Computed values

HISS gives InGa$_3$NAs$_3$ (Pmm2, No. 25) (remark: doubtful) a calculated band gap E$_g$ of 0.69 eV. LDA (VWN) predicts that CdZr$_5$ (Cmmm, No. 65) has a calculated band gap E$_g$ of 0.00 eV. HSE06+D3(BJ) gives HfSSe (P3m1, No. 156) (under 1.5 GPa pressure) a calculated band gap E$_g$ of 0.78 eV. AM05 predicts that In$_2$Co$_6$CN (Fm-3m, No. 225) has a calculated band gap E$_g$ of 0.00 eV. DFT-LDA gives Sb$_2$TlO$_4$F (C2/m, No. 12) a calculated band gap E$_g$ of 1.00 eV. r²SCAN predicts that strontium monoxide (P6$_3$mc, No. 186) has a calculated band gap E$_g$ of 2.95 eV. When SrO (phase not stated) is measured, the band gap is 5.7 eV (indirect, approximate). r²SCAN0 predicts that CaAl2Si2O8 (P-3) has a calculated band gap E$_g$ of 7.94 eV. PBEsol+DMFT predicts that MnCa$_2$O$_3$ (Immm, No. 71) (lattice fixed to that of Ca$_2$CuO$_3$) has a calculated band gap E$_g$ of 0.00 eV. HSE predicts that CdMgSe$_2$ (I-42d, No. 122) has a calculated band gap E$_g$ of 2.54 eV. HSE gives Rb2GeF4Br2 (I4/mmm) (+2.25% biaxial strain in the (100) plane, other dimensions held) a calculated band gap E$_g$ of 5.30 eV. TM gives CdGaAlSTe3 (P1) a calculated band gap E$_g$ of 1.84 eV. r²SCAN gives InAlPSb (R3m) (+2.4% uniaxial strain along [1-100], other dimensions held) a calculated band gap E$_g$ of 0.00 eV.